When the nearest metal to an H on metal at an O vacancy holding one H (charge -1; with two electrons trapped on metals) in amorphous indium gallium zinc oxide with an atomic ratio of In:Ga:Zn = 1:3:6 is calculated with LAK on r2SCAN geometries (remark: such values missed their lab check; a learned potential made the glass; most sites may ionize in a larger cell; most sites are probably less stable than at charge +1), the gallium-71 quadrupolar coupling magnitude C_Q averaged across 11 sites where the atom is gallium is 21.0 MHz, the minimum absolute ⁷¹Ga quadrupolar coupling constant C_Q among 11 sites where that atom is Ga is 10.7 MHz, the maximum absolute ⁷¹Ga quadrupolar coupling constant C_Q among 11 sites where that atom is Ga is 29.2 MHz and the 1σ dispersion of the absolute quadrupole coupling constant C_Q of gallium-71 over 11 sites occupied by gallium is 6.3 MHz. When the nearest metal to an H on metal at an O vacancy holding two H (charge +2) in amorphous In-Ga-Zn oxide (In:Ga:Zn = 1:2:1) is calculated with DFT-r2SCAN (remark: such values missed their lab check; a learned potential made the glass; some sites include a lasting rearrangement of the glass), the gallium-71 quadrupolar coupling magnitude C_Q averaged across 4 sites where the atom is gallium is 18.0 MHz, the minimum absolute ⁷¹Ga quadrupolar coupling constant C_Q among 4 sites where that atom is Ga is 9.3 MHz, the maximum absolute ⁷¹Ga quadrupolar coupling constant C_Q among 4 sites where that atom is Ga is 27.8 MHz and the 1σ dispersion of the absolute quadrupole coupling constant C_Q of gallium-71 over 4 sites occupied by gallium is 8.9 MHz. We ran HSE06 on r2SCAN geometries on the metal atom (of those within 4 Å) whose 1s level changes most at an O vacancy (charge +2) in amorphous indium gallium zinc oxide with an atomic ratio of In:Ga:Zn = 1:1:2 (remark: such values missed their lab check; a learned potential made the glass; some sites aren't minima in HSE06; most sites include a lasting rearrangement of the glass) and found that its gallium-71 quadrupolar coupling magnitude C_Q averaged across 6 sites where the atom is gallium is 37.2 MHz, its minimum absolute ⁷¹Ga quadrupolar coupling constant C_Q among 6 sites where that atom is Ga is 25.5 MHz, its maximum absolute ⁷¹Ga quadrupolar coupling constant C_Q among 6 sites where that atom is Ga is 64.2 MHz and its 1σ dispersion of the absolute quadrupole coupling constant C_Q of gallium-71 over 6 sites occupied by gallium is 14.3 MHz.